{"formula": "In2Sb4O8BrCl", "sg": "I4/mmm", "xc": "SevenNet-l3i5 (machine-learned potential)", "mean atomic volume [Å³ per atom]": 16.1}